{"compound": "zinc-blende GaAs", "space_group": "F-43m", "system": "Si on Ga's site next to a vacancy of Ga, charge 0, spin 1, about C1 symmetry", "method": "DD-PBE0 on HSE06 geometries", "remark": "the ground state is unsure", "net spin magnetization summed over all As sites [electrons]": 1.71, "net spin magnetization summed over all Ga sites [electrons]": 0.28, "net spin magnetization summed over all Si sites [electrons]": 0.01}
{"compound": "wurtzite gallium nitride", "space_group": "P63mc", "system": "As_{N}-F_{i}, Q = 0, S = 1/2, point group ~Cs", "method": "DD-PBE0 on HSE06 geometries", "remark": "this charge is never the stable one", "net spin magnetization summed over all As sites [electrons]": 0.37, "net spin magnetization summed over all F sites [electrons]": 0.12, "net spin magnetization summed over all Ga sites [electrons]": 0.20, "net spin magnetization summed over all N sites [electrons]": 0.30}